Formula & Space group & Functional & Result \\
\hline
SrCu2Al & P63/mmc & r2SCAN meta-GGA & unscreened plasma energy of free electrons 5.71 eV; least unscreened plasma energy over polarisations 2.77 eV; lowest plasmon 3.18 eV; width of clear window above plasmon 0.00 eV; plasmonic quality −ε1/ε2 at 633 nm 1.0; sunlight absorbed by an opaque piece 33 % \\
PdRuF5 & P-1 & r2SCAN meta-GGA & states at the Fermi level 0.21 per eV per atom \\
Ir$_{2}$NbSb$_{2}$Sc & Pmn2$_{1}$, orthorhombic & r2SCAN meta-GGA & gap slope with pressure -2.8 meV/GPa; calculated gap slope with log volume 0.45 eV; calculated least direct gap slope with log volume -0.11 eV; hydrostatic bulk modulus 160 GPa \\
CuIrRh$_{2}$Y$_{4}$ & P4/mmm, tetragonal & r2SCAN meta-GGA & states at Fermi level with spin-orbit coupling 0.53 per eV per atom; cohesive energy with spin-orbit coupling 5.35 eV/atom \\